tetragonal HoCo2B2 (I4/mmm, tetragonal) / r²SCAN / minimum Co–B interatomic distance: 1.98 Å / minimum Ho–B interatomic distance: 2.86 Å
Rb4IBr3 (I4/mmm) / HSE / calculated band gap: 5.21 eV
orthorhombic Ca$_{4}$Ga$_{3}$Ge (Pmm2) / r²SCAN / main component V$_{zz}$ of the EFG tensor at Ge: -4.50 ×10²¹ V/m² / (V$_{xx}$ − V$_{yy}$)/V$_{zz}$ at the Ge site: 0.77 / magnitude of the Ge quadrupole coupling constant: 21.3 MHz / max. NQR freq. (Ge): 3.38 MHz
rhombohedral Li$_{3}$Np$_{3}$RuS$_{8}$ (R$\bar{3}$m) / r²SCAN / magnetization M: 0.67 μB per atom
tetragonal Cu$_{2}$AuZn$_{2}$ (P4/mbm) / r²SCAN / ε′(633 nm): -3.6 / imaginary part of the relative permittivity at 633 nm: 20
cubic ScHfRhCu (F$\bar{4}$3m) / r²SCAN / cell volume per atom: 16.9 Å3/atom
orthorhombic CaPtInSn (Amm2) / r²SCAN / Im ε$_{inter}$ at ħω = 0.5 eV: 39 / Im ε$_{inter}$ at ħω = 0.75 eV: 31 / Im ε$_{inter}$ at ħω = 1 eV: 29 / Im ε$_{inter}$ at ħω = 1.25 eV: 24 / Im ε$_{inter}$ at ħω = 1.5 eV: 22 / Im ε$_{inter}$ at ħω = 2 eV: 18
Cs2Li2FeO4 (P-1) / r²SCAN+U / magnetization M: 0.00 μB per atom
monoclinic LiErO$_{2}$ (P2$_{1}$/c) / r²SCAN / conduction-band effective mass: 0.47 mₑ
trigonal KAgOsBr$_{6}$ (P312) / r²SCAN+rVV10 / formation energy from the elements: -0.61 eV per atom
SnC5ONH4SCl (P-1) / r²SCAN+rVV10 / distance to the convex hull: 376 meV per atom / cohesive energy per atom: 4.72 eV per atom / calculated density: 2.47 g/cc / spin-orbit-corrected formation energy per atom: -0.190 eV per atom
trigonal FeTiRuO$_{6}$ (P$\bar{3}$1c) / HSE / calculated band gap: 1.97 eV
monoclinic K$_{3}$YU$_{2}$S$_{6}$ (C2/m) / r²SCAN+rVV10 / S 3p electron count per atom (filled states): 4.8 / sulfur 3p band centre (filled states only, Fermi level at zero): -3.92 eV
Sc6Bi3Sb2Te (C2/m) / r²SCAN+rVV10 / plasma frequency: 3.03 eV / square root of the mean-square Fermi velocity: 5.97 ×10⁵ m/s / interconnect figure of merit ρλ: 32.8 ×10⁻¹⁶ Ω m² / smallest principal plasma frequency: 2.88 eV / ω$_{p}$,max: 3.12 eV / product of bulk resistivity and mean free path (ρ$_{0λ}$) along the optimal axis: 30.6 ×10⁻¹⁶ Ω m²
orthorhombic Sc$_{3}$BBi (Cmmm) / r²SCAN / cell volume per atom: 20.9 Å3/atom
monoclinic Sr$_{2}$IrP (P2$_{1}$/m), 193Ir Mössbauer spectrum / r²SCAN+rVV10 / δ$_{IS}$ (Ir, rel. to Ir metal): 1.03 mm/s
SrPt5Si3 (Cmcm) / r²SCAN / main component V$_{zz}$ of the EFG tensor at Sr: -0.44 ×10²¹ V/m² / (V$_{xx}$ − V$_{yy}$)/V$_{zz}$ at the Sr site: 0.33 / magnitude of the Sr quadrupole coupling constant: 3.27 MHz / max. NQR freq. (Sr): 0.540 MHz
Li2CaPuO6 (R-3) / HSE / calculated band gap: 2.44 eV
cubic Fe$_{3}$Co$_{5}$ (Im$\bar{3}$m) / r²SCAN / iron site moment: 3.05 μB
orthorhombic Y$_{3}$Zn$_{11}$ (Immm) / r²SCAN / unscreened Drude plasma frequency ħω_p: 4.23 eV / lowest bare plasma energy over all polarisations: 3.63 eV / ħω of the lowest plasmon: 13.23 eV / −ε$_{1}$/ε$_{2}$ at 633 nm: 0.46 / solar absorptance of an opaque sample: 36 % / VLT (10 nm film): 24 %
ZrAuZn (Immm) / r²SCAN / magnitude of the Zn quadrupole coupling constant: 18.7 MHz / max. NQR freq. (Zn): 5.57 MHz
monoclinic BaVO(H$_{2}$PO$_{4}$)(PO$_{4}$)·H$_{2}$O (P2$_{1}$/c) / r²SCAN+U / cell volume per atom: 10.8 Å3/atom
manganite (MnO(OH)) / r²SCAN+U / C44: 58.9 GPa / C55: 93.5 GPa / C66: 69.4 GPa / C15: 16.6 GPa / C25: 5.1 GPa / C35: 48.1 GPa
BaLa2In2O7 (P42/mnm) / r²SCAN / Ba 5p electron count per atom (filled states): 5.9 / barium 5p band centre (filled states only, valence band top at zero): -10.97 eV / La 5d electron count per atom (filled states): 1.2 / lanthanum 5d band centre (filled states only, valence band top at zero): -2.11 eV / La 4f electron count per atom (filled states): 0.2 / lanthanum 4f band centre (filled states only, valence band top at zero): -1.41 eV